Task: estimate the HSEsol result for Au2 In2 Sb1 in No. 156 (pressure: 3 GPa).
Answer: theoretical band gap Eg 0.0 eV

Q: What does PBEsol give for Ir1 Pd2 in No. 62 (using the CoPd2 cell parameters)?
A: The average nearest-neighbor distance is 2.624 Å and the average distance from the Ir site to its 12 nearest neighbors is 2.660 Å.

Q: What does PET-OMAD-S (machine-learned potential) give for Hg2Mg5S4Se3 in R3m?
A: The lowest optical phonon frequency at Γ (imaginary shown as negative) is 19.48 cm⁻¹.

Task: estimate the PBEsol result for naldrettite (Pd2Sb).
Answer: θD from the mean sound velocity 266.2 K

Q: What does HSE06 give for Cu1 Se2 Sr1 in No. 123 (remark: doubtful: it includes the strain energy of another functional's geometry)?
A: The heat of formation is -1.1 eV per atom.

Task: estimate the r²SCAN result for Au1 C2 Hg1 Zr4 in No. 187 (remark: doubtful).
Answer: atomic volume 18 Å3/atom

Q: What does DD-r²SCANH give for C3HClTe3 in No. 14?
A: The theoretical band gap Eg is 1.8 eV.

Task: estimate the HSE06 result for Pb2MgZn3S6 in Pm (on the lattice of Cd2MgZn3S6).
Answer: theoretical band gap Eg 1.9 eV

Q: What does r²SCAN give for Cu1 F2 in No. 205?
A: The magnetic moment is 0.3 Bohr magnetons per atom.

Task: estimate the LAK result for MnFe5Al6 in P4/mmm.
Answer: maximum spin magnetic moment on a single atom 3.203 μ_B

Q: What does LDA give for Br2 Cl4 Hf1 Tl2 in No. 12?
A: The atomic volume is 26 Å3/atom.

Q: What does r²SCAN+D3(BJ) give for Nb2 S3 Se3 Ta1 in No. 156?
A: The atomic volume is 21 Å3/atom.

Q: What does PBEsol give for Mg2 Se3 Te2 Zn3 in No. 160?
A: The theoretical band gap Eg is 0.4 eV.

Task: estimate the PET-OMat-S (machine-learned potential) result for In2 Sb1 Sc2 Te3 in No. 44.
Answer: lowest optical phonon frequency at Γ (imaginary shown as negative) 29.66 cm⁻¹

Task: estimate the PBEsol result for inverse perovskite Ba3GeO in No. 62 (shear strain of +1.2% between the [001] and [100] directions) (remark: doubtful: the gap is so narrow that the bands may be inverted).
Answer: mh* (harmonic average over directions) 0.346 mₑ

Q: What does r²SCAN give for Al3 In2 P2 Sb3 in No. 8?
A: The atomic volume is 28 Å3/atom.